DFT results

Q: What does r2SCAN+rVV10 give for a single Cu adatom on the Al(111) surface whose outermost layer is one-quarter Ge (remark: not checked against measurements; the adatom is metastable, as it's lower once it enters or rearranges the surface; the added element's arrangement is assumed)?
A: The surface exchange barrier is 0.113 eV.